Crystal  Symmetry  Method  Remark  Mixing enthalpy with respect to R-3m LiAlO<sub>2</sub> and R-3m LiGaO<sub>2</sub> [meV atom⁻¹]
monoclinic Li<sub>3</sub>Al<sub>2</sub>GaO<sub>6</sub>  C2/m, #12  DFT-HSE06  doubtful: it includes the strain energy of another functional's geometry  7.460